* Ti₂VIr₂CuGa₂ (P4̄m2): PBEsol volume per atom 13.9 Å^3/atom
* K₄Cu₄SeS₃ (Imm2), +1.2% biaxial strain in the (010) plane: r²SCAN (remark: without LO-TO splitting) ω_max(Γ) 295 cm-1
* ordered Ti₀.₂₅Hf₀.₂₅Zr₀.₅ (P4/mmm): PET-OMat-S (machine-learned potential) min. optical phonon freq. at Γ (imag. as negative) 88.77 cm-1
* zinc blende ZnS (F4̄3m), +1.6% biaxial strain in the (110) plane, other dimensions held: LDA calculated VBM–CBM gap 1.70 eV; vs lab value: unstrained ZnS (sphalerite, F-43m): band gap 3.6 eV (at Γ)
* Fe4Ga3Ge (P4/mmm): PBEsol+DMFT maximum dynamically screened moment of a d shell in the paramagnetic state 0.669 μ_B, maximum instantaneous local moment of a d shell 1.798 μ_B, mass enhancement factor 1.694
* lutetium titanium nitride LuTiN₂ (R3̄m), on the lattice of YTiN2: r²SCAN average distance from each atom to its closest neighbor 2.239 Å, mean Lu-site bond distance (CN = 6) 2.343 Å
* CdZn5Te6 (P-4m2): PBEsol volume per atom 28.9 Å^3/atom
* intermetallic YScPt (P4/nmm): PET-OMat-S (machine-learned potential) (remark: doubtful: the cell is unstable against strain in DFT) G_VRH 10.71 GPa, VRH Young's modulus 30.78 GPa, elastic stiffness c11 84.63 GPa, elastic stiffness c12 77.33 GPa, elastic stiffness c13 68.74 GPa, elastic stiffness c33 146.6 GPa
* AgGeTaO₅ (C2/c): r2SCAN+D3(BJ)-ATM me* 0.56 m_0
* intermetallic Co₄Ti₃Al (Im3̄m): optB88-vdW net spin moment 0.24 μB/atom
* intermetallic TaAl₂ (P6/mmm), on the lattice of ZrAl2: TM electronic density of states near the Fermi level (within about 0.2 eV) 1.028 states/eV per atom, average Fermi velocity 3.539 10⁵ m/s
* HfMoCN (Pmn21): PBEsol min. optical phonon freq. at Γ (imag. as negative) 106.7 cm-1
* ordered Mg₀.₂₅Cd₀.₇₅Te (P3m1): PBEsol (remark: doubtful) κL along the c axis at 300 K 3.752 W/(m·K)
* ordered Mg₀.₂Cd₀.₈O (I4̄): r2SCAN+D4 volume per atom 15.1 Å^3/atom
* MnPt5 (Cmmm): SevenNet-0 (machine-learned potential) volume per atom 15.3 Å^3/atom
* intermetallic TiMo₇ (P4/mmm), -1% biaxial strain in the (001) plane: PBEsol (remark: without LO-TO splitting) ω_max(Γ) 305 cm-1
* KRbH₂I₄ (I422): PBEsol (remark: doubtful) me* 0.29 m_0
* Fe2RuAl3 (P4/mmm): r²SCAN (remark: doubtful: it relaxed to a cell whose proportions differ from the given one's by over 8%) elastic stiffness c44 -3778 GPa, largest atomic spin magnetic moment 2.165 μ_B
* W₂MoGeC₄ (P3m1), +0.5% biaxial strain in the (11-20) plane: PET-OMat-S (machine-learned potential) volume per atom 12.8 Å^3/atom
* Sr4AsSbBr2 (P2/m): PBEsol min. optical phonon freq. at Γ (imag. as negative) 38.21 cm-1
* intermetallic ScHfRuNi (F4̄3m): PBEsol (remark: without LO-TO splitting) ω_max(Γ) 247 cm-1
* scandium zirconium tin nitride ScZrSnN (P6̄m2), on the lattice of ScTiSnN: r²SCAN resistivity ρ at 300 K 18.2 μΩ-cm
* ordered Sn₀.₂₅Si₀.₇₅ (Pmmn), -2.25% biaxial strain in the (010) plane, other dimensions held: PBEsol min. optical phonon freq. at Γ (imag. as negative) 65.13 cm-1
* B1 aluminum nitride, -1.2% biaxial strain in the (001) plane: SCAN+rVV10 strain energy 4.325 meV atom⁻¹, mean biaxial stress (tension positive) -6.914 GPa